First-principles data

- β-Ga2O3 (space group C2/m), Cl on O's site next to S on O's site, charge +1, on the O site with 3 Ga at 1.84 to 1.94 Å, atom: Cl with 3 Ga at 2.26 to 2.47 Å and 3 O at 2.82 to 2.91 Å, part of the defect: HSE06 ΔSCF on r2SCAN geometries (remark: such values missed their lab check, which had only other elements) core-level Cl 2p binding-energy shift (relative to Cl on O's site at charge +1) -0.08 eV
- baddeleyite (zirconia), Cl–Mg complex (Cl$_{\mathrm{O}}$–Mg$_{\mathrm{Zr}}$), charge -1, on the O site with 3 Zr at 2.05 to 2.16 Å, atom: Cl with 1 Mg at 2.32 Å, 2 Zr at 2.46 to 2.54 Å and 6 O at 2.70 to 2.96 Å, part of the defect: HSE06 ΔSCF on r2SCAN geometries (remark: such values missed their lab check, which had only other elements) core-level Cl 2p binding-energy shift (relative to Cl on O's site at charge +1) -0.73 eV